DFT results

[r2SCAN+D3(BJ)] Sb3AsSe8 (space group Cm): orientationally averaged effective hole mass (harmonic average) = 0.263 m₀, energy relative to the composition-weighted average of AsSe2 and SbSe2 in their C2/m forms = 6.877 meV per atom
[r²SCAN] YInBi2 (space group P4/mmm), (110) face, film 11.8 angstroms in thickness: DOS within ~0.2 eV of E_F = 0.503 states/eV per atom
[rVV10] ScTe3 (space group Cmcm), sheet, 1 layer: work function = 4.8 eV
[GAM] Sc4V3FeO12 (space group P-1): net spin moment = 0.5 μB/atom